Simulation summary

At the r2SCAN+rVV10 level, a free-standing (100) film of 6 cation layers cut from antipolar orthorhombic (Pbca) ZrO2 (indexed on a 10.1 × 5.3 × 5.1 Å cell, with 3 H2O taken up on each face per 27 Å² cell) (remark: not checked against measurements) shows a surface stress σs parallel to the 5.08 Å side of the cell (+ tensile, − compressive) of -1.23 N/m, a surface stress σs perpendicular to the 5.08 Å cell vector (negative if compressive) of -1.13 N/m and an absolute shear surface stress along the 5.08 Å lattice vector of 0.31 N/m.